DFT results

According to DFT-r2SCAN, C4Hf2NbTi (C2/m) (-0.8% biaxial strain in the (100) plane) has a longest Hf bond length in the first coordination shell of 2.301 Å and a lattice strain perpendicular to the (100) planes of 0.405 %. At the DFT-PBEsol level, ordered Hf0.75Zr0.25 (Pmm2) (-2.4% biaxial strain in the (010) plane) shows a longest Hf bond length in the first coordination shell of 3.127 Å and a lattice strain perpendicular to the (010) planes of 1.893 %. According to DFT-PBE, Hf5N6Ta (Amm2) has a longest Hf bond length in the first coordination shell of 2.294 Å. At the DFT-PBEsol level, Hf3ZrO8 (Pmm2) (at 4 GPa) shows a longest Hf bond length in the first coordination shell of 2.063 Å and a volumetric change of -1.945 %. At the DFT-r2SCAN level, HfNb2O8Zr (Amm2) (+2% biaxial strain in the (001) plane) shows a longest Hf bond length in the first coordination shell of 2.409 Å and a lattice strain perpendicular to the (001) planes of -0.898 %. According to DFT-PBEsol, GeHfN8Si2Sn2 (Cm) (+1.6% uniaxial strain along [001]) has a longest Hf bond length in the first coordination shell of 2.254 Å and an average transverse strain of -0.309 %. According to DFT-PBE, SrHfSb6 (Cm) (remark: doubtful) has a longest Hf bond length in the first coordination shell of 3.429 Å. According to DFT-PBEsol, ordered Hf0.5Zr0.5O2 (Pc) (at 10 GPa) (remark: doubtful) has a longest Hf bond length in the first coordination shell of 2.171 Å.